- As$_{2}$In$_{6}$P$_{3}$Sb in P31m, trigonal, (10$\bar{1}$0) slab, 19.5 Å film: DFT-PBEsol E$_{vac}$ − E$_{CBM}$ 4.3 eV
- ordered Mg$_{0.5}$Cd$_{0.25}$Zn$_{0.25}$O in Amm2, orthorhombic, (010) slab, 16.0 Å film: DFT-r2SCAN E$_{vac}$ − E$_{CBM}$ 4.5 eV
- α-lead(II) fluoride in Pnma, orthorhombic, (010) slab, 3.9 Å film: HSE06@PBE E$_{vac}$ − E$_{CBM}$ 2.0 eV
- N-melilite La$_{2}$N$_{4}$O$_{3}$Si$_{3}$, (100) slab, 11.7 Å film: DFT-PBEsol E$_{vac}$ − E$_{CBM}$ 2.2 eV